Computed values

| compound | functional | remark | result |
|---|---|---|---|
| orthorhombic Na2PtO2(001) grown on chalcopyrite CuInTe2(110) | r²SCAN+rVV10 | - | work of separation 0.52 J/m²; shortest distance across 2.22 Å; interface dipole -1.97 eV |
| P63/mmc Sm(0001) on C2/m AlNbO4(001) | r²SCAN+rVV10 | this method failed a lab check: work of separation | work of separation 1.55 J/m² |